We ran r2SCAN+rVV10 on MnPO4 (C2221) and found that its volumetric mass density is 3.30 g/cm^3 and its energy of cohesion is 5.30 eV atom⁻¹. As measured, MnPO4 (purpurite, Pnma) has a density of 3.4 g/cm³.